DFT results

| compound | space group | case | theory | remark | result |
|---|---|---|---|---|---|
| single interstitial Co atom in a-Al₂SiO₅ | - | charge state q = 0, arithmetic mean over cells | r²SCAN | not checked against measurements; a learned potential made the glass; an electronic state is unsure | barrier to migrate 10 Å from its lowest site 1.67 eV |
| AlAs (F-43m) with Zn on 3.12% of the Al sites (6.8×10²⁰ cm⁻³) | - | periodic array of neutral dopants, at the undoped r2SCAN lattice, no spin-orbit coupling | HSE06 on r²SCAN geometries | not checked against measurements | dopant scattering potential for holes (rms matrix element times cell volume, between states 0.55 Å⁻¹ apart and 0.17 eV from the band edge) 65 eV Å³ |
| adsorbed CH on the Si-terminated (101̄2) surface of TaSi₂ at a preadsorbed Si coverage of 7.9 atoms nm⁻² | - | in-plane cell area 1.53 nm² | rev-vdW-DF2 | - | net Bader charge on the adsorbate -1.84 e; work function change on adsorption -0.14 eV; highest harmonic wavenumber of the adsorbate 3001 cm-1 |
| hexagonal BeO | #186 | cleavage along the (0001) plane, wurtzite phase, 1.65 Å gap between atomic planes at the cut, one surface ending in Be, the other in O | r²SCAN | - | traction (at a rigid opening of 0.15 Å) 33.6 GPa; traction (at a rigid opening of 0.3 Å) 49.7 GPa; traction (at a rigid opening of 0.45 Å) 56.3 GPa; traction (at a rigid opening of 0.6 Å) 57.9 GPa; traction (at a rigid opening of 0.8 Å) 56.2 GPa; traction (at a rigid opening of 1.05 Å) 51.0 GPa |